Computed values

crystal; space group; theory; remark; result
film of Au(001) on baddeleyite-structured HfO₂(111); -; r²SCAN+rVV10; this method failed a lab check: a work of adhesion's change between two substrates; "interfacial work of separation 0.740 J/m2; work of adhesion (capped at twice the metal surface energy) 0.744 J/m2; θc 118 deg"
BaHfN₂(001)/KMgF₃(110) heterojunction, lattice match 3; -; r²SCAN+rVV10 with HSE06 band edges; -; "valence band offset of BaHfN₂ with respect to KMgF₃ 7.63 eV; conduction band offset of BaHfN₂ with respect to KMgF₃ -0.0302 eV"
PtSn(10-10)/Sr₂Nb₅O₉(001) stack; -; r²SCAN+rVV10; -; "interfacial work of separation 1.27 J/m2; shortest interfacial contact distance 2.20 Å; work function of PtSn minus that of Sr₂Nb₅O₉ 3.46 eV"
I41/amd BaCu2O2(100) on Fd-3m CoCr2O4(111), fit 2; -; r²SCAN+rVV10 with HSE06 band edges; -; "valence band offset of BaCu₂O₂ with respect to CoCr₂O₄ 1.18 eV; conduction band offset of BaCu₂O₂ with respect to CoCr₂O₄ -0.0919 eV"
AgSbF₆(100)/SiC(100) (F-43m) stack; -; r²SCAN+rVV10; -; "interfacial work of separation 3.77 J/m2; shortest interfacial contact distance 1.60 Å; interface dipole potential -0.601 eV"
Ni(111) contact to single-layer SnS₂; -; r²SCAN+rVV10; the sheet didn't stay whole; "unrelaxed work of separation W_sep 3.01 J/m2; interlayer distance 1.73 Å; work function Φ of the contact 5.00 eV; ΔE_vac on adding the sheet 0.216 eV"
F-43m SiC(110) on R-3m CaCN2(01-12); -; r²SCAN+rVV10; -; "interfacial work of separation 1.17 J/m2; shortest interfacial contact distance 1.87 Å; interface dipole potential 2.58 eV"
K0.5Ag0.5Ta0.5Nb0.5O3/Sr0.5Pb0.5TiO3 on K0.5Ag0.5Ta0.5Nb0.5O3(001); -; a dielectric-dependent hybrid + spin-orbit coupling; this method failed a lab check: barrier for electrons; conduction band offset of Sr₀.₅Pb₀.₅TiO₃ with respect to K₀.₅Ag₀.₅Ta₀.₅Nb₀.₅O₃ 0.221 eV
Pt3Si on SiGe(110); -; r²SCAN with HSE06 band edges; -; "n-SBH 0.818 eV; p-SBH 0.217 eV"
Sc₄Ga₂O; I4/mmm; r²SCAN; -; bulk modulus 94 GPa
P63/mmc Ti(10-10) on I-42d CuBSe2(110); -; r²SCAN+rVV10; -; "shortest interfacial contact distance 2.14 Å; interface dipole potential -0.457 eV"
TiN(100)/Ba₃P₁₄(011) stack; -; r²SCAN+rVV10; -; "shortest interfacial contact distance 2.58 Å; interface dipole potential -0.417 eV"
Fm-3m KBr(100) on P42/mnm SnO2(100), fit 3; -; r²SCAN+rVV10; -; "interfacial work of separation 0.339 J/m2; shortest interfacial contact distance 2.80 Å; interface dipole potential -1.68 eV"
R3c LiTaO3(11-20) on C2/m Zn2V2O7(111); -; r²SCAN+rVV10; -; "interfacial work of separation 1.91 J/m2; shortest interfacial contact distance 1.92 Å; interface dipole potential -0.245 eV"
monoclinic HfZrO₄(10-2) [ferroelectric hafnia (210)]/Ca₂GeO₄(010) heterojunction; -; r²SCAN+rVV10 with HSE06 band edges; -; "valence band offset of HfZrO₄ with respect to Ca₂GeO₄ -0.168 eV; conduction band offset of HfZrO₄ with respect to Ca₂GeO₄ 0.0990 eV"
Fm-3m TaC(100) on I4/mmm BaO2(001); -; r²SCAN+rVV10 with HSE06 band edges; this method failed a lab check: a barrier's change between two metals on one substrate; "n-SBH 1.35 eV; p-SBH 2.51 eV"